reaction CN* → C* + N* on Si-terminated MnP-type RhSi(011) (axes b < a < c) | RPBE//rev-vdW-DF2 (remark: not checked against measurements) | reaction energy (each species adsorbed separately) 2.25 eV
H adsorbed on clean Si(111)-2×2 (adatom and rest-atom structure), 15.6 atoms/nm², reaction H(g) → H(surface), lateral cell area of 1.53 nm² | r2SCAN+rVV10 (remark: this method missed its lab check on metals; a rebuilt layer, which a real surface needn't reach) | mean reaction energy (from zero up to this coverage) -2.84 eV